hydroxylated α-cristobalite SiO$_{2}$(101) (single silanols, 4.9 OH/nm²), Si atom (in Cl4HOSi2; bonded to O, Cl and Si, and to O of the surface) of the adsorbed product of the step O-Si(SiCl3)Cl2* + H2O → O-Si(SiCl3)Cl(OH)* + HCl (earlier: Si2Cl6 binds at O-H and loses Cl as HCl; SiCl3 = trichlorosilyl), coverage 0.61 per nm²; HSE06 ΔSCF on r2SCAN+rVV10 geometries (remark: its lab check passed, but had no case like this; the product may have lower forms); Si 2p3/2 binding energy (referenced to the vacuum level of the adsorbate-free surface, calibrated to one measured line) 108.43 eV; Si 2p3/2 CLS relative to the substrate component -0.26 eV
V_O in amorphous In-Ga-Zn-O (In:Ga:Zn = 4:1:1 at. ratio), 174-atom sample no. 4, Fermi level at the conduction band minimum, against ½O2; DD-PBE0 (remark: a learned potential made the glass; not checked against measurements; corrected for the glass's own relaxation); formation energy of the most stable site plus percolation barrier for migration, charge +2 3.23 eV
reaction CH$_{2}$CH* → CH$_{2}$* + CH* on Si-terminated MnP-type RhSi(011) (axes b < a < c); optB88-vdW//rev-vdW-DF2 (remark: the same calculation in rev-vdW-DF2 missed its lab check); E$_{a}$ from the adsorbed reactant 1.67 eV
Ta on W's site in amorphous W4N, mean over sites; PBEsol on r2SCAN geometries (remark: not checked against measurements; a learned potential made the glass; only 1 site gave a value; sites were chosen for an easy hop of the host's atom); vacancy-mechanism activation energy referenced to W self-diffusion, ΔE$_{m}$ − E$_{b}$ with E$_{b}$ positive for attraction -0.76 eV
AgCl + NH$_{3}$ dissociation channel of the isolated AgCl(NH$_{3}$) molecule; B2GP-PLYP-D3(BJ)//ωB97X-D3(BJ) (remark: not checked against measurements); bond dissociation energy D_0 1.30 eV
InGaZnO4 [P2/m], Li on Zn's site next to a vacancy of In, with its cations ordered, on the In site with 6 O neighbours at a mean 2.19 Å, net spin 1 μB at charge -1 and 2 μB at charge -2, in a metastable form at charge -1; HSE06 (remark: may be a broken-symmetry spin state; one charge is never the lowest (negative U); such values missed their lab check); effective phonon energy at charge -1, -1/-2 configuration coordinate 26 meV; energy released on relaxing charge state -2 from the equilibrium geometry of charge state -1 to its own 1.24 eV; Huang–Rhys S of the final charge state -2 after a vertical transition at the geometry of charge state -1 35; effective phonon energy at charge -2, -1/-2 configuration coordinate 31 meV; luminescence band width at 0 K for capture of an electron by the defect with charge -1 0.51 eV
monoclinic (P21/c) Hf0.5Zr0.5O2, clamped to the polar phase's (011) plane at +3% biaxial strain, in its own lowest orientation, one quasi-random Hf16Zr16O64 cell; LDA (remark: not checked against measurements); one third of the trace of the static dielectric tensor at fixed strain 20.3; static permittivity normal to the film (at fixed strain, with its long axis at about 45° to the film's normal, its twofold axis in the film's plane and the normal within its obtuse angle) 20.8; ε$_{∞}$ (mean) 5.36; lowest principal low-frequency permittivity at constant strain, electronic plus ionic 17.2; intermediate principal static dielectric constant (strain-clamped) 21.6; maximum principal static dielectric constant, strain-clamped 22.0
gas-phase reaction SnFCl3 → SnCl3 + F; a collision-limit estimate on PBE0-D3(BJ) (remark: not checked against measurements); log10 of an upper bound on the high-pressure rate constant in s⁻¹ at 200 °C -30.5; log10 of an upper bound on the high-pressure rate constant in s⁻¹ at 300 °C -22.2; log10 of an upper bound on the high-pressure rate constant in s⁻¹ at 400 °C -16.3
gas-phase reaction TiEt4 + NH3 → TiEt3(NH2) + C2H6; r2SCAN-D4//PBE0-D3(BJ) (remark: not checked against measurements); ΔH_298K for the reaction -116.3 kJ/mol
anatase TiO$_{2}$ [I4$_{1}$/amd, No. 141], interstitial fluorine ($\mathrm{F_{i}}$) diffusion, path: the lowest for long-range travel within one plane, charge +1; PBEsol (remark: not checked against measurements); diffusion energy barrier 2.44 eV
cubic CoAl [Pm$\bar{3}$m, No. 221], carbon in an interstitial position ($\mathrm{C_{i}}$), most stable site, C next to 2 Co and 4 Al, C taken from diamond; PBEsol on rescaled r2SCAN geometries (remark: not checked against measurements; run without spin, though r2SCAN would give the crystal moments); heat of solution without zero-point correction 3.48 eV
initially bare wurtzite ZnO(10-10), after adsorbing 4.5 H per nm², reaction 1/2 H2(g) → H(surface), 1.34 nm² cell; r2SCAN+rVV10 (remark: not checked against measurements); mean ΔE$_{rxn}$ from zero up to this coverage -0.21 eV; mean energy of reaction for raising the coverage from 1.5 per nm² to this value -0.17 eV